- BiMg2MnO6 in R3: r2SCAN+U absolute value of the spin moment μS at the Mn site (SOC included) 2.59 μ_B, absolute value of the spin moment μS at the O site (SOC included) 0.13 μ_B, total spin magnetic moment with spin-orbit coupling 2.00 μB per formula unit
- RbPaGeO5 in C2/c: r2SCAN number of electrons in occupied 4s states per Ge atom 0.6, occupied Ge 4s band centre relative to the VBM -6.71 eV, number of electrons in occupied 4p states per Ge atom 1.0, occupied Ge 4p band centre relative to the VBM -3.48 eV, number of electrons in occupied 2p states per O atom 4.8, occupied O 2p band centre relative to the VBM -1.79 eV
- triclinic C20H18F8I2N4O2 in P-1, #2: r2SCAN+rVV10 E_form -0.44 eV atom⁻¹
- TcAuAl2 in P4/mmm: r2SCAN average atomic basin volume of technetium from Bader analysis 22.5 Å3, average atomic basin volume of gold from Bader analysis 23.6 Å3, average atomic basin volume of aluminum from Bader analysis 5.9 Å3
- NiRhIr6 in P4/mmm: r2SCAN Fermi-level density of states 0.86 per eV per atom
- rhombohedral LaMg3Rh8 in R3m, #160: r2SCAN unscreened Drude ħω_p 4.37 eV, smallest principal Drude plasma energy ħω_p 4.11 eV, lowest plasmon energy 9.76 eV, −ε′/ε″ (633 nm) 0.67, solar energy absorption of an opaque layer 30 %, luminous transmittance of a 10 nm thick film 21 %
- hexagonal LaPt3Al2 in P6/mmm, #191: r2SCAN bulk modulus K 159 GPa
- rhombohedral CaBi2GaO6 in R3, #146: r2SCAN number of electrons in occupied 6s states per Bi atom 1.6, occupied Bi 6s band centre relative to the VBM -8.80 eV, number of electrons in occupied 6p states per Bi atom 1.3, occupied Bi 6p band centre relative to the VBM -4.08 eV, number of electrons in occupied 4s states per Ga atom 0.5, occupied Ga 4s band centre relative to the VBM -6.00 eV
- rhombohedral Cu3NiTi8S16 in R3m, #160: r2SCAN mean Bader effective charge QB of Cu 0.62 e, mean Bader effective charge QB of Ni 0.55 e, mean Bader effective charge QB of Ti 1.79 e, mean Bader effective charge QB of S -1.05 e
- Sc2PdCuGa4 in Amm2: r2SCAN elastic stiffness C11 170 GPa, elastic stiffness C12 97.2 GPa, elastic stiffness C13 65.7 GPa, elastic stiffness C22 202 GPa, elastic stiffness C23 57.5 GPa, elastic stiffness C33 207 GPa
- orthorhombic Sc2TiIn3 in Cmmm, #65: r2SCAN plasma frequency 3.46 eV, rms band velocity at the Fermi level 4.76 ×10⁵ m/s, bulk resistivity × electron mean free path 21.4 ×10⁻¹⁶ Ω m², ħω_p,min 2.75 eV, maximum plasma frequency 3.93 eV, ρλ product along the best axis 16.8 ×10⁻¹⁶ Ω m²
- cubic CaPdAgSn in F-43m, #216: r2SCAN abs. cross section per particle volume (small sphere in water, 400–700 nm) 27 μm²/μm³, abs. cross section per particle volume (small sphere in water, 700–1350 nm) 8.3 μm²/μm³
- TbCuIn in P-62m: r2SCAN average interband dielectric loss factor ε″ over the 800–2500 nm band 34
- hexagonal Sr2Ca3Si7 in P-62m, #189: r2SCAN Fermi-level density of states 0.24 per eV per atom
- orthorhombic GdNiGa4 in Cmcm, #63: r2SCAN PDOS(EF) of gadolinium 5d orbitals per eV per atom of Gd 0.41, PDOS(EF) of gadolinium 4f orbitals per eV per atom of Gd 0.057, PDOS(EF) of nickel 3d orbitals per eV per atom of Ni 0.30, PDOS(EF) of gallium 4s orbitals per eV per atom of Ga 0.048, PDOS(EF) of gallium 4p orbitals per eV per atom of Ga 0.20
- orthorhombic HfZrRh in Cmcm, #63: r2SCAN ρ × λ (worst axis) 18.5 ×10⁻¹⁶ Ω m²